Hf2N [Pnnm] by optPBE-vdW → cell volume per atom 15.5 Å^3/atom